Calculated properties

PtSe2 (P21/c) by HSE12 → calculated E_gap 2.18 eV [measured: PtSe2 (1T, P-3m1): band gap 0.62 eV (film, bilayer, scanning tunneling spectroscopy)]
NiPt4Fe4 (I4/mmm), under 4 GPa by HSE06 hybrid DFT → calculated E_gap 0.00 eV
AlGa2B2N5 (R3m) by WC → calculated E_gap 2.81 eV
LiSnCl3 (P1) by HSE06 hybrid DFT → calculated E_gap 3.94 eV